DFT results

Pt₉AuCu₂ (P4/mmm, tetragonal), point defect v_Pt⁰ (site 1 of 4), simulation box of 48 atoms
functional: PBEsol
density of states within about 0.4 eV of the Fermi level: 0.914 states/eV per atom

TaWMo₅ (I4mm, tetragonal), point defect v_W⁰, simulation box of 35 atoms
functional: r²SCAN
density of states within about 0.4 eV of the Fermi level: 0.569 states/eV per atom

Pt5Au (P4/mmm), Ni substituting for Pt (site 3 of 3), 20% Ni
functional: HSE06
density of states within about 0.4 eV of the Fermi level: 0.590 states/eV per atom
spin polarisation near the Fermi level: -25.34 %
largest spin moment on one atom: 1.351 μB

Ca₅Ir₃O₁₂ (P6̄2m, hexagonal), point defect Li_Ca (6-fold site), 1 of 10 replaced
functional: HSEsol
density of states within about 0.4 eV of the Fermi level: 0.267 states/eV per atom

VNi (Pnma), Au substituting for Ni (11-fold site), 1 in 16
functional: AM05
density of states within about 0.4 eV of the Fermi level: 1.075 states/eV per atom

Pd3ZnIn2 (P4/mmm)
functional: r²SCAN
density of states within about 0.4 eV of the Fermi level: 0.351 states/eV per atom

Hf₂V₂C₃N (Pmmm, orthorhombic)
functional: PBEsol
density of states within about 0.4 eV of the Fermi level: 0.516 states/eV per atom

Hf₄NiAl (P4/mcc, tetragonal)
functional: PBEsol
density of states within about 0.4 eV of the Fermi level: 1.194 states/eV per atom